DFT results

compound	symmetry	method	remark	piezoelectric polarisation per unit strain, e31 [C/m2]	piezoelectric polarisation per unit strain, e32 [C/m2]	piezoelectric polarisation per unit strain, e33 [C/m2]	piezoelectric polarisation per unit strain, e35 [C/m2]
NbIrSe₄	Cm, no. 8	r²SCAN+rVV10 and r²SCAN	signs depend on the cell's orientation	0.06	0.10	-0.01	0.15